Computed values

a-SiO2 surface with 4.1 Si-CH3 moieties per nm², one impact of a neutral 25 eV Kr atom, incident along the normal, on a line that passes 0.98 Å from H 1.2 Å above the top and 1.54 Å from H 1.4 Å above the top, slab at 0 K, depths below the host's highest atom, negative above it / r2SCAN molecular dynamics (remark: the total energy wasn't well conserved; one trajectory, not a mean; a learned potential made the glass) / kinetic energy carried by the projectile 50.8 fs into the trajectory 10.93 eV / kinetic energy carried by the projectile 64.5 fs into the trajectory 7.87 eV / kinetic energy carried by the projectile 174.6 fs into the trajectory 5.14 eV / kinetic energy carried by the projectile 349.4 fs into the trajectory 2.18 eV / kinetic energy carried by the projectile 489.4 fs into the trajectory 1.52 eV / kinetic energy carried by the projectile 668.7 fs into the trajectory 2.07 eV
clean (-111) surface of monoclinic HfO2, one impact of a neutral 25 eV Ar atom, incident at 55° from the normal, on a line that passes 1.80 Å from Hf 1.2 Å below the top and 1.58 Å from O 0.4 Å below the top, slab at 0 K, depths below the host's highest atom, negative above it / r2SCAN molecular dynamics (remark: one trajectory, not a mean) / kinetic energy carried by the projectile 1.2 fs into the trajectory 25.03 eV / kinetic energy carried by the projectile 7.1 fs into the trajectory 25.04 eV / kinetic energy carried by the projectile 13 fs into the trajectory 25.04 eV / kinetic energy carried by the projectile 18.9 fs into the trajectory 25.04 eV / kinetic energy carried by the projectile 24.8 fs into the trajectory 24.81 eV / kinetic energy carried by the projectile 30.8 fs into the trajectory 23.43 eV
β-Si3N4(0001), bare and reconstructed, one impact of a neutral 25 eV Ne atom, incident along the normal, aimed at a point 0.1 Å from the highest Si atom, on a line that passes 0.10 Å from Si 0.6 Å below the top and 1.66 Å from N at the top, slab at 0 K, depths below the host's highest atom, negative above it / r2SCAN molecular dynamics (remark: one trajectory, not a mean) / kinetic energy carried by the projectile 35.7 fs into the trajectory 4.67 eV / kinetic energy carried by the projectile 45.1 fs into the trajectory 4.90 eV / kinetic energy carried by the projectile 54.4 fs into the trajectory 4.91 eV
Cl/Si(100) at a coverage of 10.2 atoms/nm² (starting from the clean p(2×2) buckled-dimer surface), one impact of a neutral 5 eV H atom, incident along the normal, aimed at a point 0.1 Å from the highest Si atom, on a line that passes 1.85 Å from Cl 1.0 Å above the top and 0.10 Å from Si at the top, slab at 0 K, depths below the host's highest atom, negative above it / r2SCAN molecular dynamics (remark: one trajectory, not a mean) / kinetic energy carried by the projectile 0.3 fs into the trajectory 5.03 eV / kinetic energy carried by the projectile 2.3 fs into the trajectory 4.96 eV / kinetic energy carried by the projectile 4.4 fs into the trajectory 4.64 eV / kinetic energy carried by the projectile 6.6 fs into the trajectory 3.92 eV / kinetic energy carried by the projectile 8.9 fs into the trajectory 0.18 eV / kinetic energy carried by the projectile 10.6 fs into the trajectory 2.62 eV